HSE06 gives an O vacancy with added H near the interface of amorphous SiO2 on amorphous InGaZnO4 (3.1 Å into the amorphous InGaZnO4 from interface 2) (remark: one site in one model; a lower structure may be missing; the passivant doesn't stay bonded at the defect; an unsure charge correction; its depth differs with its charge; not checked against measurements) an energy to release H to an interstitial site 6.0 Å into amorphous InGaZnO4, Fermi level at the VBM of amorphous InGaZnO4 of -0.32 eV and a binding energy of H relative to interstitial H at 6.0 Å into the amorphous InGaZnO4, positive for bound, EF at the a-InGaZnO4 midgap of -0.32 eV.